DFT results

## Nb-doped 2H-WSe2 (P63/mmc) with 3.12% of W sites substituted (5.0×10²⁰ cm⁻³), periodically doped bulk layered solid, neutral dopants, cell held at the pristine r2SCAN+rVV10 size and shape, no spin-orbit interaction
r²SCAN on r²SCAN+rVV10 geometries results
remark: the same calculation in HSE06 missed its lab check
hole optical effective mass along c from the rigid bands of the pristine host at equal carrier density: 1.22 m_0
optical effective mass perpendicular to the c axis of the undoped host in the rigid-band approximation at the same hole concentration: 0.778 m_0

## the reaction MoCl5(g) + 13/2 SiHCl3(g) → MoSi2(s) + 9/2 SiCl4(g) + 13/2 HCl(g)
ωB97M(2) with measured sublimation enthalpies and rev-vdW-DF2's formation energy of the solid results
remark: the same calculation in ωB97M-V missed its lab check
reaction enthalpy ΔH at T = 298 K: -1.04 eV

## W(NtBu)2(NMe2)2 adsorbed on hydroxylated anatase TiO2(001), with 4.7 terminal OH per nm², associative (non-dissociative) adsorption at 0.39 nm⁻²
RPBE-D3//r²SCAN+rVV10 results
remark: not checked against measurements; the real surface's reconstruction is left out
adsorption energy, defined as E(adsorbate/surface) − E(surface) − E(free adsorbate): -1.32 eV

## F⁺ fragment ion production via e⁻ + ZnFBr → ZnBr + F⁺ + 2e⁻ in the gas phase
ωB97M-V//ωB97X-D3(BJ) results
remark: not checked against measurements
0 K thermochemical threshold energy: 22.56 eV

## gas-phase dissociative ionization e⁻ + W(CO)4(SMe2) → W(CO)4 + Me2S⁺ + 2 e⁻
PBE0-D3(BJ)//ωB97X-D3(BJ) results
remark: not checked against measurements
0 K thermochemical threshold energy: 10.21 eV

## fcc Ag, substitutional platinum
r2SCAN results
remark: the same calculation in PBEsol missed its lab check
relaxation volume: -3.1 Å3
formation energy sensitivity to equibiaxial tensile strain in the (111) plane, ∂E_form/∂ε: 22 meV/%
strain coefficient of the formation energy for uniaxial stress along [100], tension positive: 3 meV/%

## reaction Ru(tmm)(CO)3(g) + 4 NH3(g) → Ru(s) + 4 HCN(g) + 3 CO(g) + 7 H2(g), tmm: trimethylenemethane
ωB97M(2) with measured sublimation enthalpies results
remark: the same calculation in ωB97M-V missed its lab check
reaction enthalpy ΔH at T = 298 K: 8.58 eV

## m-ZrO2 (space group P21/c) with substitutional La at 6.25% and Ga at 6.25% of cation sites plus charge-compensating vacancies at 3.12% of O sites, cell and ions relaxed to zero stress, single Zr28La2Ga2O62 SQS cell
r²SCAN+rVV10 results
remark: not checked against measurements
mean optical dielectric constant: 4.79